DFT results

Calculations on magnesium tungsten oxide (MgW$_4$O$_{12}$) (P1) with r2SCAN+U yield a magnetization M of 0.00 μ_B/atom. With r2SCAN meta-GGA, we obtain for AlCl3 (R-3c) a magnetization M of 0.00 μ_B/atom. Calculations on AsHgO$_2$ (P2$_1$/c) with r2SCAN+rVV10 yield a magnetization M of 0.00 μ_B/atom. With r2SCAN meta-GGA, we obtain for strontium hafnium oxide (SrHfO$_3$) (R$\bar{3}$c) a magnetization M of 0.00 μ_B/atom. Calculations on BiO$_6$TaTe (Pna2$_1$) with r2SCAN meta-GGA yield a magnetization M of 0.00 μ_B/atom. With DFT (PBEsol), we obtain for Hf3V (P63/mmc) a magnetization M of 0.30 μ_B/atom. Calculations on SSe$_3$Y$_4$ (Cmmm) with r2SCAN+rVV10 yield a magnetization M of 0.00 μ_B/atom. With MS2, we obtain for CaDyN$_2$NbO$_4$Ti (Pc) (remark: 4f moments left out) a magnetization M of 0.00 μ_B/atom. With r2SCAN meta-GGA, we obtain for Sr3TiGeO7 (I4mm) a magnetization M of 0.00 μ_B/atom. Calculations on zinc tantalum oxide (ZnTa$_2$O$_6$) (P4$_2$/nmc) with r2SCANh yield a magnetization M of 0.00 μ_B/atom. Calculations on AgGeTe$_3$Tl (P4/mcc) with r2SCAN meta-GGA yield a magnetization M of 0.00 μ_B/atom. With r2SCAN meta-GGA, we obtain for Co₇ZnB₄ (No. 25) (remark: the magnetic order is undecided) a magnetization M of 0.16 μ_B/atom.